r2SCAN gives CoZr₁₀Sb₅ (#97) a mean Bader charge on zirconium atoms of 1.00 e, a mean Bader charge on cobalt atoms of -1.43 e and a mean Bader charge on antimony atoms of -1.71 e.

r²SCAN+rVV10 predicts that AgTa2S4 (P3m1) has a mean Bader charge on silver atoms of 0.41 e, a mean Bader charge on tantalum atoms of 1.75 e and a mean Bader charge on sulfur atoms of -0.98 e.

r²SCAN+U+rVV10 predicts that N₂H₈TiF₅ (#62) has a mean Bader charge on nitrogen atoms of -1.16 e, a mean Bader charge on hydrogen atoms of 0.51 e, a mean Bader charge on titanium atoms of 2.19 e and a mean Bader charge on fluorine atoms of -0.79 e.

r2SCAN gives ZnCo₂C (#166) a mean Bader charge on cobalt atoms of 0.40 e, a mean Bader charge on zinc atoms of 0.12 e and a mean Bader charge on carbon atoms of -0.92 e.

r2SCAN gives Cs2LiCrH6 (P-3m1) a mean Bader charge on cesium atoms of 0.81 e, a mean Bader charge on lithium atoms of 0.87 e, a mean Bader charge on chromium atoms of 1.22 e and a mean Bader charge on hydrogen atoms of -0.62 e.

r2SCAN gives HfAuGa (F-43m) a mean Bader charge on hafnium atoms of 1.83 e, a mean Bader charge on gold atoms of -1.90 e and a mean Bader charge on gallium atoms of 0.07 e.

r2SCAN predicts that Ga₂WTi₃ (#123) has a mean Bader charge on titanium atoms of 1.13 e, a mean Bader charge on tungsten atoms of -1.27 e and a mean Bader charge on gallium atoms of -1.06 e.

r²SCAN+rVV10 predicts that InNaBr₄ (#19) has a mean Bader charge on sodium atoms of 0.89 e, a mean Bader charge on indium atoms of 1.46 e and a mean Bader charge on bromine atoms of -0.59 e.

r2SCAN predicts that GaAuMg (#62) has a mean Bader charge on magnesium atoms of 1.61 e, a mean Bader charge on gold atoms of -1.80 e and a mean Bader charge on gallium atoms of 0.19 e.

r²SCAN+U gives Nb₂Mn₄O₉ (#165) a mean Bader charge on manganese atoms of 1.56 e, a mean Bader charge on niobium atoms of 2.81 e and a mean Bader charge on oxygen atoms of -1.32 e.

r²SCAN+U predicts that NiAgCl₂F₃ (#15) has a mean Bader charge on silver atoms of 1.20 e, a mean Bader charge on nickel atoms of 1.48 e, a mean Bader charge on chlorine atoms of -0.36 e and a mean Bader charge on fluorine atoms of -0.65 e.

r2SCAN predicts that Sn₂Au₃Ag₄ (#12) has a mean Bader charge on silver atoms of 0.10 e, a mean Bader charge on gold atoms of -0.49 e and a mean Bader charge on tin atoms of 0.54 e.

r²SCAN+rVV10 gives Y₂Se₅ (#63) a mean Bader charge on yttrium atoms of 1.92 e and a mean Bader charge on selenium atoms of -0.77 e.

r2SCAN predicts that CuPtMg₂ (#225) has a mean Bader charge on magnesium atoms of 1.60 e, a mean Bader charge on platinum atoms of -2.46 e and a mean Bader charge on copper atoms of -0.74 e.

r2SCAN predicts that MoPaRb₂O₆ (#139) has a mean Bader charge on rubidium atoms of 0.84 e, a mean Bader charge on protactinium atoms of 2.91 e, a mean Bader charge on molybdenum atoms of 2.62 e and a mean Bader charge on oxygen atoms of -1.20 e.

r2SCAN gives Ni₂BaSb₂ (#12) a mean Bader charge on barium atoms of 1.29 e, a mean Bader charge on nickel atoms of -0.28 e and a mean Bader charge on antimony atoms of -0.36 e.

r2SCAN predicts that AlAg₅Pd₆ (#65) has a mean Bader charge on palladium atoms of -0.38 e, a mean Bader charge on silver atoms of 0.09 e and a mean Bader charge on aluminum atoms of 1.82 e.

r2SCAN predicts that InPd₂RhSc₄ (#166) has a mean Bader charge on scandium atoms of 1.55 e, a mean Bader charge on rhodium atoms of -1.96 e, a mean Bader charge on palladium atoms of -1.60 e and a mean Bader charge on indium atoms of -1.03 e.

r2SCAN gives Zn₆Y₅Ba (#65) a mean Bader charge on barium atoms of 0.96 e, a mean Bader charge on yttrium atoms of 1.47 e and a mean Bader charge on zinc atoms of -1.39 e.

r2SCAN predicts that TiVCr (I4mm) has a mean Bader charge on titanium atoms of 0.84 e, a mean Bader charge on vanadium atoms of -0.03 e and a mean Bader charge on chromium atoms of -0.81 e.

r²SCAN+rVV10 gives AcRb₃Sb₂Se₆ (#12) a mean Bader charge on rubidium atoms of 0.78 e, a mean Bader charge on actinium atoms of 1.99 e, a mean Bader charge on antimony atoms of 1.07 e and a mean Bader charge on selenium atoms of -1.08 e.

r2SCAN predicts that MnW₄ (#87) has a mean Bader charge on tungsten atoms of -0.06 e and a mean Bader charge on manganese atoms of 0.26 e.

r2SCAN predicts that Pb₂LiSbS₄ (#74) has a mean Bader charge on lithium atoms of 0.91 e, a mean Bader charge on lead atoms of 1.04 e, a mean Bader charge on antimony atoms of 1.26 e and a mean Bader charge on sulfur atoms of -1.06 e.

r2SCAN gives RuSr₃C₄ (#12) a mean Bader charge on strontium atoms of 1.42 e, a mean Bader charge on ruthenium atoms of -0.64 e and a mean Bader charge on carbon atoms of -0.90 e.

r²SCAN+rVV10 gives HgK₂Rb₂As₂ (#166) a mean Bader charge on rubidium atoms of 0.72 e, a mean Bader charge on potassium atoms of 0.76 e, a mean Bader charge on mercury atoms of -0.41 e and a mean Bader charge on arsenic atoms of -1.28 e.

r2SCAN gives Ruddlesden-Popper Al₂La₂SrO₇ a mean Bader charge on strontium atoms of 1.61 e, a mean Bader charge on lanthanum atoms of 2.10 e, a mean Bader charge on aluminum atoms of 2.59 e and a mean Bader charge on oxygen atoms of -1.57 e.

r2SCAN predicts that Cu₂V (#191) has a mean Bader charge on vanadium atoms of 0.88 e and a mean Bader charge on copper atoms of -0.44 e.

r²SCAN+rVV10 gives TeSe₃O (#1) a mean Bader charge on tellurium atoms of 1.60 e, a mean Bader charge on selenium atoms of -0.14 e and a mean Bader charge on oxygen atoms of -1.19 e.

r2SCAN predicts that Sn₆InRu₄ (#121) has a mean Bader charge on ruthenium atoms of -0.74 e, a mean Bader charge on indium atoms of 0.45 e and a mean Bader charge on tin atoms of 0.42 e.

r²SCAN+U gives Ni₂LuO₄ (#227) a mean Bader charge on lutetium atoms of 2.10 e, a mean Bader charge on nickel atoms of 1.39 e and a mean Bader charge on oxygen atoms of -1.22 e.

r²SCAN+rVV10 gives RbCs₂I₃ (#164) a mean Bader charge on cesium atoms of 0.81 e, a mean Bader charge on rubidium atoms of 0.83 e and a mean Bader charge on iodine atoms of -0.82 e.

r²SCAN+U+rVV10 predicts that C₂H₉MnNO₇P₂ (#9) has a mean Bader charge on nitrogen atoms of -1.11 e, a mean Bader charge on hydrogen atoms of 0.37 e, a mean Bader charge on manganese atoms of 1.63 e, a mean Bader charge on carbon atoms of -0.34 e, a mean Bader charge on phosphorus atoms of 3.68 e and a mean Bader charge on oxygen atoms of -1.51 e.